diamond cubic Si in Fd-3m, Al on Si's site next to interstitial Cr, charge +1, spin 2, about Cs symmetry, nucleus: Si with 4 Si at 2.33 to 2.36 Å, 4.88 Å from the atom with the most spin / r2SCAN on HSE06 geometries / ∫(ρ↑ − ρ↓) dV over the atom's Voronoi cell 0.018 electrons